Q: What does r2SCAN+rVV10//rev-vdW-DF2 give for 1,3-CHD on Mo(110) with 1.7 preadsorbed C6H6 per nm² (1.75 nm² cell, chd: 1,3-cyclohexadiene) (remark: the same calculation in rev-vdW-DF2 missed its lab check on clean surfaces; the clean surface's cell may differ in width)?
A: The E_ads − E_ads(clean surface), positive if weaker is 0.19 eV.